Pd4Zn5 in I4/mmm; r²SCAN; theoretical band gap: 0.00 eV
Li2ZnNiF7 in Ima2, no. 46; PBE+U; largest spin moment on one atom: 2.310 μB